Formula & Space group & System & Functional & Remark & Result \\
\hline
(2×1) Si(100) with one fluorine atom chemisorbed on each atom of the surface dimers & - & etch step (*Si)2(*SiF)SiF + H2O(g) → (*Si)2(*SiF)Si(OH) + HF(g) (H2O replacing F), 1.18 nm² surface cell & HSE06-D3(BJ)//r2SCAN+rVV10 with a ωB97M-V cluster correction & not checked against measurements & adsorption energy ΔE$_{ads}$ of the unreacted species (more negative = more strongly bound) -0.55 eV; energy of the separated products relative to the separated reactants 0.28 eV; final-state energy relative to the separated reactants (products still adsorbed) -0.19 eV; desorption energy of the gas-phase product 0.47 eV \\
Al at the Σ11(113)[1-10] STGB in bcc Mo & - & sitting substitutionally on Mo positions, solute excess counted as 1.01 solute atoms per nm² & PBEsol + Landauer transport & the same calculation in r2SCAN missed its lab check on pure metals' clean boundaries; may not be converged & change in specific resistance relative to the clean grain boundary 0.035 fΩ m²; AR 0.852 fΩ m²; average reflection probability R 51.8 %; Landauer conductance per unit area 0.6079 ×10¹⁵ S/m² \\
gaseous Mo(NtBu)2(NH2)2 & - & name: diamidobis(tert-butylimido)molybdenum & B2GP-PLYP-D3(BJ)//ωB97X-D3(BJ) & not checked against measurements & adiabatic electron affinity E$_{ea}$ 0.02 eV; vertical electron detachment energy of the anion 1.22 eV \\
4H-carborundum & - & oxygen incorporated on the carbon sublattice complexed with a silicon vacancy defect (O$_{\mathrm{C}}$–Vac$_{\mathrm{Si}}$), on a hexagonal C lattice site and a quasi-cubic Si lattice site, total spin moment 1 μB in the -1 charge state and 0 μB in the -2 charge state & DFT-r2SCAN & - & configuration-coordinate difference ΔQ between the q = -1 and q = -2 equilibrium geometries 0.69 amu^½ Å; largest atom displacement on changing charge state, -1/-2 0.07 Å \\
β-trisilicon tetranitride & P6$_3$/m, hexagonal & germanium at an interstitial site (Ge$_{\mathrm{i}}$), at the lowest point of the migration energy curve & DFT-PBEsol & not checked against measurements & relaxation volume in charge state 0 4.5 Å³ \\
anatase (titanium(IV) oxide) & - & vanadium incorporated on the titanium sublattice, global-minimum configuration found for each charge state & DFT-r2SCAN & the supercell may bias an open shell's anisotropy; not checked against measurements & lowest principal value of the elastic dipole tensor for q = -1, E$_F$ = E$_{VBM}$ (positive = expansive) -1.6 eV; intermediate principal value of the elastic dipole tensor (positive = expansive) for charge state -1, Fermi level at the VBM 1.4 eV; P$_{max}$(q = -1, E$_F$ = E$_{VBM}$), largest eigenvalue of the elastic dipole tensor (positive = expansion) 5.2 eV \\
clean Ru(0001) & - & ordered monolayer of the alcohol C4H10O (R-OH → RO* + ½ H2, R = butyl), coverage 5.29 molecules nm⁻², 1 per surface cell & BEEF-vdW on rev-vdW-DF2 geometries & this kind of calculation missed its lab check; such changes were mostly too negative & work function shift relative to the uncoated surface -2.04 eV \\
Rh3Te4 & C2/m & r2SCAN structure, axes b < c < a & PBEsol + Boltzmann transport with a constant mean free path & not checked against measurements & transverse orbital magnetoresistance ratio averaged over three axes for field times mean free path of 100 T nm 2.3 %; transverse orbital magnetoresistance ratio averaged over three axes for field times mean free path of 1000 T nm 57 %; longitudinal Lorentz-force magnetoresistance Δρ/ρ$_0$ (three-axis mean, B × mean free path = 100 T nm) 1.4 %; longitudinal Lorentz-force magnetoresistance Δρ/ρ$_0$ (three-axis mean, B × mean free path = 1000 T nm) 28 % \\
rutile TiO$_2$ supercell (8 formula units) containing 1 interstitial H plus 1 Al substituting for Ti & - & most stable of the configurations tested, unstressed P1 structure, axes as in ideal rutile with a ≤ b & r2SCAN+rVV10 & not checked against measurements & a 4.521 Å; lattice constant b 4.637 Å; c-axis lattice constant 2.942 Å; formula unit volume V$_{fu}$ 30.84 Å³; maximum deviation from 90° of the angles between lattice vectors 0.8 ° \\
gas-phase DEA reaction PtI$_2$ + e⁻ → PtI⁻ + I & - & - & PBE0-D3(BJ)//ωB97X-D3(BJ) & not checked against measurements & thermochemical onset at 0 K 0.51 eV \\
dried amorphous SiO2, with strained, exposed Si and 1.4 free OH per nm² & - & SiH4 adsorbed, 1.45 nm² cell, gas at 10 Pa & transition-state theory on rev-vdW-DF2//r2SCAN+rVV10 & not checked against measurements; one patch of a glass that a learned potential made; the slab has a lower form & base-10 logarithm of the equilibrium fractional coverage of the intact adsorbate at 250 °C, without reactions -7.5 \\
isolated neutral P–Lu diatomic system & - & lowest state found, V(r)/(Z_1Z_2e²/4πε_0r) & scalar-relativistic r2SCAN & not checked against measurements & ratio of the interatomic potential to the unscreened nuclear Coulomb repulsion at 0.25 Å 0.163; ratio of the interatomic potential to the unscreened nuclear Coulomb repulsion at 0.3 Å 0.124; ratio of the interatomic potential to the unscreened nuclear Coulomb repulsion at 0.35 Å 0.0962; ratio of the interatomic potential to the unscreened nuclear Coulomb repulsion at 0.4 Å 0.0763; ratio of the interatomic potential to the unscreened nuclear Coulomb repulsion at 0.45 Å 0.0611; ratio of the interatomic potential to the unscreened nuclear Coulomb repulsion at 0.5 Å 0.0490 \\
freestanding HfO$_2$ membrane with (001) faces and 6 cation layers, derived from the polar oIII polymorph (Pca2_1) & - & polar c axis, 1 O replaced by N on the positive surface and as many H⁺ adsorbed on the negative surface per 26 Å² cell & LDA on r2SCAN+rVV10 geometries & not checked against measurements; rough, as the bare film leaves this phase & surface charge-pair formation energy E$_f$ with respect to the clean film (per pair, NH$_3$ in, H$_2$O out, favorable if negative) 2.416 eV \\
O-site N dopant in low-density a-InGaZnO$_4$ (5.24 g/cc) & - & on a fourfold-coordinated O site with Ga (1.86, 1.90 Å) and Zn (2.03, 2.27 Å) neighbors in the defect-free host & DFT-r2SCAN & a learned potential made the glass; not checked against measurements, and a related check on crystals missed; one site in one model & reaction energy for filling the oxygen vacancy with ½N$_2$ (charge state 0 → -1, Fermi level at the CBM, negative if favorable) -0.69 eV; reaction energy for filling the oxygen vacancy with ½N$_2$ (charge state +2 → -1, Fermi level at the CBM, negative if favorable) -0.01 eV \\
Rh$_2$Si (100) & Pnma, orthorhombic & outer planes as cut: Rh/Rh/Rh/Rh at depths of 0.0/0.7/1.0/1.7 Å, axes: 5.5 × 3.9 × 7.4 Å & rev-vdW-DF2 & not checked against measurements & WF 4.7 eV \\
a-AlN & - & one He atom, static structure, most stable location in one simulation box, center-to-nearest-atom distance in undisturbed glass: 2.1 Å, shortest contact: He···Al 2.53 Å & r2SCAN+rVV10 & a learned potential made the glass; bonds of the glass change & Bader charge on He -0.05 e; maximum atomic displacement of the glass 0.53 Å; glass-network distortion energy ΔE$_{dist}$ 0.06 eV \\
amorphous InGaZnO_x (In/Ga/Zn molar ratio 1/1/4) & - & 16 O atoms (those within 4 Å of the defect) at an O vacancy holding two H (charge 0; as two H on metals; the missing O was bonded to 2 Ga and 1 Zn; nearest metals Zn at 1.9 Å, Ga at 1.9 Å, Ga at 2.1 Å, Ga at 3.0 Å and Ga at 3.1 Å) & DFT-r2SCAN & not checked against measurements; a learned potential made the glass; includes a lasting rearrangement of the glass & mean initial-state O 1s core-level shift (CLS) in binding energy vs. the same atoms without the defect 0.06 eV \\
otherwise clean GaN(10-10) & - & reaction H* + H* → H2(g) (recombinative desorption) at two bonded surface atoms (Al-H and N-H), 1.32 nm² cell & rev-vdW-DF2//r2SCAN+rVV10 & r2SCAN+rVV10 missed its lab check on barriers & activation barrier 1.86 eV; E$_a$,rev (from adsorbed products) 0.48 eV \\
silicon oxycarbide (amorphous, 9 at% C, 0 at% H, model formula Si$_{42}$C$_{10}$O$_{64}$) & - & reaction Si-C + HF → Si-F + H-C of one molecule with one Si-C bond, for the bond with the lowest-energy transition state found & r2SCAN on r2SCAN+rVV10 geometries & barely checked against measurements; the glass is a bond-switching model; probably about 0.2 eV too low, to judge by coupled cluster on molecules & barrier to reaction from the molecule's energetically most favourable state beside the bond 1.29 eV \\
the gas-phase ion-pair formation e⁻ + RuCpEt(CO)2 → RuEt(CO)2⁺ + Cp⁻ + e⁻ & - & - & B2GP-PLYP-D3(BJ)//ωB97X-D3(BJ) & not checked against measurements & thermochemical onset at 0 K 9.31 eV \\
OH-terminated amorphous Al$_2$O$_3$ (7.2 OH nm⁻²) & - & HfI4 adsorbed, 1.11 nm² supercell, gas pressure 10 Pa & transition-state theory on optB88-vdW//r2SCAN+rVV10 & not checked against measurements; includes a surface proton's move; one patch of a glass that a learned potential made; the slab has a lower form & base-10 logarithm of the equilibrium fractional coverage of the intact adsorbate at 250 °C, without reactions 0.0 \\
wurtzite Al0.83Sc0.17N with In on 2.08% of the cation sites & - & stress-free, one quasi-random Al39Sc8InN48 cell & DFT (LDA) & the same calculation in r2SCAN+rVV10 missed its lab check & high-frequency dielectric constant perpendicular to the c axis 4.97; ε$_{zz}$^∞ (z ∥ c) 5.22 \\
AlMe2Cl adsorbed on a free monolayer of MoSe2 & - & coverage 0.66 per nm², intact & HSE06-D3//r2SCAN+rVV10 & not checked against measurements & energy of adsorption from one-half of an isolated [(CH3)2AlCl]2 molecule -0.17 eV \\
clean GaN(0001)-2×2 with Ga adatoms & - & band of the Ga-O stretch of OH bonded to Ga (one mode per cell) at the reacting site after the step H2O(g) → OH* + H* (at an adatom and the nearest rest atom (bare Ga and bare Ga)), 1.0 nm² cell & r2SCAN+rVV10 & not checked against measurements; the product may have lower forms & out-of-plane IR intensity per cell 9.0 km/mol \\